Within r²SCAN (VASP, four layers), oxygen on the (0001) face of hafnium subjected to -4% strain is found to have an O chemisorption energy at 1/4 ML of -6.37 eV and a Φ(1/4 ML) − Φ(clean) of -0.31 eV.
the decomposition of F2(HO)Si–CF3 by loss of CF2 was studied in OrbMol (a learned potential, on PBE0 structures), where its barrier equals 1.149 eV and its reaction energy ΔE equals 0.492 eV.
a Σ = 11 (113) grain boundary in iridium modeled in a 2-fold cell with an interstitial carbon impurity at site 1 was studied in PET-MAD (a learned potential), where its ΔE_seg per defect equals -0.544 eV, its grain boundary energy equals 0.0968 J/m² and its excess free volume equals 0.309 Å.
Within HSE06 + SOC, Sn replacing Si in atomic layer 2 of the interface between amorphous Ti0.50(Si,Ge)0.50 and Si0.5Ge0.5 (site 1, coordinated to 3 Ge and 1 Si, wide sample 1) is found to have a segregation energy relative to the bulk of -0.0539 eV and a change in electron Schottky barrier height of -0.021 eV.
Within PET-MAD (a learned potential, unrelaxed), In for Si in plane 5 (site 3, with 4 Si as neighbours) at a contact of amorphous Ti0.50Si0.50 on Si, sample 8 is found to have a segregation energy relative to the bulk of 0.0553 eV.
Within PET-MAD (a learned potential), O* on the Al monolayer of Al/Cu/Pt(111) with -3% applied strain is found to have an O chemisorption energy at 1/4 ML of -5.18 eV, an oxygen adsorption energy for the coverage step from 1/4 to 1/2 ML of -5.45 eV, a differential adsorption energy of oxygen on going from 1/2 to 1 monolayer of -6.08 eV and a ν(O–surface) at 1/4 ML coverage of 468 cm^-1.
the Ge hop via Si³⁺-O-Si⁴⁺ at the Si(111)–SiO2 interface (model A, crossing site 3, ∠Si-O-Si = 124°, ε = -1.0%) was studied in PET-MAD (a learned potential), where its formation energy (reference: atom in c-Si) equals 4.21 eV and its reaction energy ΔE for the diffusion step equals 1.05 eV.
atomic oxygen on a Mg monolayer on Cd/Mg(0001) at a strain of -2.5% was studied in PET-MAD (a learned potential), where its O chemisorption energy at 1/4 ML equals -5.30 eV, its oxygen adsorption energy for the coverage step from 1/4 to 1/2 ML equals -5.53 eV, its differential adsorption energy of oxygen on going from 1/2 to 1 monolayer equals -5.62 eV and its ν(O–surface) at 1/4 ML coverage equals 179 cm^-1.
Within PET-MAD (a learned potential, unrelaxed), substitutional Ga on Si site 4 (6 Ti and 2 Si neighbors) in the film of the amorphous Ti0.50Si0.50/Si contact (sample 15) is found to have a segregation energy relative to the bulk of -0.186 eV.
oxygen on the (111) face of rhodium subjected to +2% strain was studied in the mean of r²SCAN and BEEF-vdW, where its O chemisorption energy at 1/4 ML equals -2.00 eV, its oxygen adsorption energy for the coverage step from 1/4 to 1/2 ML equals -1.64 eV, its differential adsorption energy of oxygen on going from 1/2 to 1 monolayer equals -0.984 eV, its Φ(1/4 ML) − Φ(clean) equals 0.49 eV, its ν(O–surface) at 1/4 ML coverage equals 429 cm^-1 and its ΔE for exchanging the top two layers in the presence of oxygen equals 0.00 eV/atom.
Within r²SCAN (VASP, relaxed, k points: 3), an amorphous Ti0.50(Si,Ge)0.50 contact to Si0.5Ge0.5 with Ge replaced by S in the film (site 8 of wide sample 3, neighbors: 4 Ti, 2 Ge) is found to have a segregation energy relative to the bulk of -3.41 eV, a change in electron Schottky barrier height of -0.00622 eV and an excess volume introduced by the dopant of 1.61 Å^3.
Within CCSD(T) (PySCF, jul-cc-pV(D+d)Z), the AlF + H3C–SiH3 insertion reaction is found to have an energy barrier of the insertion reaction of 213.74 kJ mol⁻¹, a ΔE of reaction of -40.14 kJ mol⁻¹ and an attacker singlet/triplet gap of 317.12 kJ mol⁻¹.
Within r²SCAN (VASP, relaxed), silicon contacted by amorphous Ni0.50Si0.50 (sample 3) with Sb in place of Si at site 1 of plane 3 (4 neighboring Si atoms) is found to have a segregation energy relative to the bulk of -0.639 eV, a change in electron Schottky barrier height of -0.801 eV and an excess volume introduced by the dopant of 8.27 Å^3.
Within r²SCAN (VASP, relaxed), an amorphous Ti0.50(Si,Ge)0.50 contact on Si0.5Ge0.5 (sample 5) with As next to 2 Ti, 2 Ge and 3 Si atoms at void site 2 of the film is found to have a segregation energy relative to the bulk of -1.34 eV, a change in electron Schottky barrier height of 0.0849 eV and an excess volume introduced by the dopant of 13.0 Å^3.
Within PET-MAD (a learned potential), chemisorbed O on 1 ML Al/Ni(111) is found to have an O chemisorption energy at 1/4 ML of -4.79 eV, an oxygen adsorption energy for the coverage step from 1/4 to 1/2 ML of -4.47 eV, a differential adsorption energy of oxygen on going from 1/2 to 1 monolayer of -3.94 eV and a ν(O–surface) at 1/4 ML coverage of 475 cm^-1.
Within a tunnelling model on HSE06 (VASP, unrelaxed), Sn in a void of the film (site 1, with 1 Ti and 8 Si as neighbours) at a contact of amorphous Ti0.50Si0.50 on Si, sample 1 is found to have a log10 of the specific contact resistivity in Ω·cm² of -9.32.
As for Si in the film (site 5, with 7 Ti and 1 Si as neighbours) at a contact of amorphous Ti0.50Si0.50 on Si, sample 4 was studied in HSE06 + SOC, where its segregation energy relative to the bulk equals -1.05 eV and its change in electron Schottky barrier height equals -0.0765 eV.
Within PET-MAD (a learned potential), O* on the Ir monolayer of Ir/Ru/Os(0001) is found to have an O chemisorption energy at 1/4 ML of -2.73 eV, an oxygen adsorption energy for the coverage step from 1/4 to 1/2 ML of -2.20 eV, a differential adsorption energy of oxygen on going from 1/2 to 1 monolayer of -0.795 eV and a ν(O–surface) at 1/4 ML coverage of 497 cm^-1.
the Ru(11-22) GB with C_i at site 1 was studied in PET-MAD (a learned potential, grain ang: 18, relaxed ang: 13), where its ΔE_seg per defect equals -1.00 eV and its excess free volume equals 0.279 Å.
the O/Mo(110) adsorption system was studied in r²SCAN (VASP, four layers), where its O chemisorption energy at 1/4 ML equals -4.44 eV, its oxygen adsorption energy for the coverage step from 1/4 to 1/2 ML equals -4.14 eV, its Φ(1/4 ML) − Φ(clean) equals -0.02 eV and its ν(O–surface) at 1/4 ML coverage equals 488 cm^-1.
P in a void on the film side of the a-Ti0.50Si0.50/Si interface (sample 23, site 1, coordinated by 3 Ti and 3 Si) was studied in a tunnelling model on r²SCAN (VASP, relaxed), where its log10 of the specific contact resistivity in Ω·cm² equals -9.17.
Within r²SCAN (our DFT code), oxygen on Ni(111) at +8% strain is found to have an O chemisorption energy at 1/4 ML of -2.80 eV, an oxygen adsorption energy for the coverage step from 1/4 to 1/2 ML of -2.38 eV, a differential adsorption energy of oxygen on going from 1/2 to 1 monolayer of -0.969 eV and a ν(O–surface) at 1/4 ML coverage of 375 cm^-1.
Within LDA (CP2K, on a learned potential's structure), a (10-12) grain boundary in Ru with O in hole 1 and O for its roomy atom is found to have a resistance-area product of 0.7106 fΩ m².
Within r²SCAN (our DFT code, four layers), oxygen on the (111) face of platinum subjected to -2% strain is found to have an O chemisorption energy at 1/4 ML of -1.01 eV, an oxygen adsorption energy for the coverage step from 1/4 to 1/2 ML of -0.554 eV, a differential adsorption energy of oxygen on going from 1/2 to 1 monolayer of 1.07 eV, a Φ(1/4 ML) − Φ(clean) of 0.066 eV and a ν(O–surface) at 1/4 ML coverage of 489 cm^-1.